DFT results

crystal; space group; system; theory; remark; result; lab value
PbGeTe2; R3m; -; r2SCAN+rVV10; without LO-TO splitting; top zone-centre optical mode 149 1/cm; -
Ni2HfCaSb2; I-42d; temperature: 300; Boltzmann equation in r2SCAN; -; "orientationally averaged κ_lat at 300 K from r2SCAN 4.5 W m-1 K-1; lattice thermal conductivity along the least conductive direction at 300 K (BTE, r2SCAN) 4.36 W m-1 K-1; lattice thermal conductivity anisotropy ratio κ_max/κ_min at 300 K (BTE, r2SCAN) 1.04; ⟨Γ/ω⟩ (phonon BTE, r2SCAN, 300 K) 0.84 %; off-diagonal share of the lattice thermal conductivity at 300 K from r2SCAN Boltzmann transport 3.89 %"; -
Ti2O3F2; Immm; -; r2SCAN; -; "dimensionless Fröhlich parameter α (electrons) 3.26; large electron polaron binding energy 299.9 meV; electron large-polaron effective mass 3.452 m₀; Fröhlich coupling constant for holes 4.74; large-polaron binding energy Ep (holes) 447.3 meV; average energy of the polar LO modes 89 meV"; -
Ta4GeSi7; P6222; -; r2SCAN; -; enthalpy of formation -0.42 eV per atom; -
NiCsO2; C2/m; -; r2SCAN+U; the magnetic order is undecided; magnetization M 0.25 μB per atom; -
rutile-type cobalt dioxide; -; (100) surface plane; r2SCAN; -; electron work function 7.27 eV; -
Be3MgTe4; I-42m; -; r2SCAN; -; magnetization M 0.00 μB per atom; -
Ruddlesden-Popper MnSr2O4; -; -; PBEsol+U; -; "optical permittivity ε_opt 6.27; lowest optical phonon frequency ω_opt(Γ) 129 1/cm; maximum zone-center phonon frequency with LO-TO splitting 719 1/cm; wavenumber of the lowest infrared-active vibration 178 1/cm; zero-frequency birefringence 1.22"; -
zinc germanium arsenide; P-4m2; -; r2SCAN+rVV10; -; "density 5.37 g/cc; energy above the convex hull of competing phases 27 meV per atom; cohesion energy 3.16 eV per atom"; ZnGeAs2 (chalcopyrite, I-42d): density 5.32 g/cm³
Th2N; R-3m; -; PBEsol; -; incompressibility 69 GPa; -
Nb3AlO6; P6322; -; r2SCAN; -; ε∞ (r2SCAN) 8.88; -
lutetium nickel borocarbide; I4/mmm; spin-orbit: if heavy; Eliashberg theory (on r2SCAN's linear response, with PBEsol's spin-orbit correction); -; "clean-limit coherence length (r2SCAN, with any SOC correction) 11 nm; relative spread of the superconducting gap over the Fermi surface (r2SCAN, with any SOC correction) 81 %; r2SCAN λ⟨ω²⟩ with spin-orbit correction where applied 1652 meV²"; -